Calculated properties

HfCl4 adsorbed on a full inhibitor layer of 1,2,4-triazole (bound by triazole + OH* → C2H2N3* + H2O; 3.4 per nm²), less one molecule per cell, on a-SiO2 with a surface OH coverage of 4.1 per nm² (1.45 nm² supercell) was studied in transition-state theory on ωB97M-V//r²SCAN+rVV10 (remark: not checked against measurements; one patch of a glass that a learned potential made; the slab has a lower form; with estimated vibrations), where its Arrhenius desorption activation energy of the intact molecule at 250 °C equals 1.79 eV, its log10 of the rate coefficient for molecular desorption in s⁻¹ at 150 °C equals -2.7, its log10 of the rate coefficient for molecular desorption in s⁻¹ at 250 °C equals 1.4 and its log10 of the rate coefficient for molecular desorption in s⁻¹ at 350 °C equals 4.2.